- cubic cobalt monoaluminide [P2_13]: EAM (force field) V/N 14.0 Å³ per atom
- trigonal InSbSSe2 [P3m1], ε = +1% along [11-20], all other strain components zero: r2SCAN+D3(BJ) hole effective mass m_h* harmonically averaged over directions 0.553 m_e, median photon energy of the optical transitions 3.437 eV, E_strain 0.604 meV per atom, uniaxial tensile stress (negative in compression) 0.803 GPa